Computed values

compound	system	theory	remark	quadrupole coupling C_Q of ¹⁷O [MHz]	field-gradient asymmetry η
amorphous In-Zn oxide (In:Zn = 1:2)	O atom (bonded to 2 In and 2 Zn; 3.66 Å from the defect) at an O vacancy (charge +2; the missing O was bonded to 2 In and 2 Zn; nearest metals Zn at 1.9 Å, In at 1.9 Å, Zn at 2.0 Å, In at 2.5 Å and Zn at 3.0 Å)	DFT-r2SCAN	such values missed their lab check; a learned potential made the glass	1.37	0.43